At the r2SCAN level, orthorhombic SrCoN (Pnma) shows a calculated band gap of 0.00 eV.

At the r2SCAN level, CoNi5Ir6 (Immm) shows a calculated band gap of 0.00 eV.

At the HSE06 level, orthorhombic AuInGeS₃ (Cmcm) shows a calculated band gap of 1.27 eV.

At the r2SCAN+U level, monoclinic K₃Ce₂EuO₆ (C2/m) shows a calculated band gap of 0.00 eV.

According to r2SCAN+rVV10, Tl3NpSe4 (C2/c) has a calculated band gap of 0.21 eV.

At the HSE06 level, monoclinic ScCmGe₂O₇ (C2) shows a calculated band gap of 4.95 eV.

According to HSE06, CeTb2YN4 (P2/m) (remark: 4f levels left out) has a calculated band gap of 0.00 eV.

According to r2SCAN, Pt2Ag3Au2 (C2/m) has a calculated band gap of 0.00 eV.

At the HSE06 level, monoclinic LiCe₂O₂S₂ (C2/m) shows a calculated band gap of 0.25 eV.

At the HSE06 level, trigonal Rb₂PbF₆ (P-3m1) shows a calculated band gap of 5.65 eV.

At the HSE06 level, monoclinic C₁₆H₁₂Cl₂O₃ (Cc) shows a calculated band gap of 4.06 eV.

At the HSE06 level, monoclinic C₁₀H₁₂Br₄CuN₂ (C2/c) shows a calculated band gap of 2.20 eV.